First-principles data

Compound; Space group; Method; Result
Hf-Fe-Rh compound Hf₃Fe₂Rh; P4/mmm, tetragonal; r²SCAN; "magnitude of the spin contribution to the iron magnetic moment in the presence of SOC 1.38 Bohr magnetons; total spin magnetization with SOC 1.18 μB per formula unit"
silver bismuth sulfide AgBiS₂; R3̄m, rhombohedral; r2SCAN+rVV10; "number of 4d electrons per silver atom in filled states 9.8; occupied Ag 4d band center relative to the valence band maximum -3.26 eV; number of 6s electrons per bismuth atom in filled states 2.0; occupied Bi 6s band center relative to the valence band maximum -9.79 eV; number of 6p electrons per bismuth atom in filled states 2.1; number of 3p electrons per sulfur atom in filled states 4.8"